Calculations on MgSnGe2O4 (space group Amm2) with LDA (remark: doubtful: the cell and its end members may not have kept one structure) yield an energy of mixing ΔE_mix (reference states: MgSn3O4 and MgGe3O4, both in space group Amm2) of 20.84 meV atom⁻¹.